Calculated properties

LDA (VWN) gives K2NbO6Ta (space group Fm-3m) (remark: doubtful: it includes the strain energy of another functional's geometry) an enthalpy of mixing ΔH_mix from the Pm-3m end members KTaO3 and KNbO3 of 0.380 meV per atom.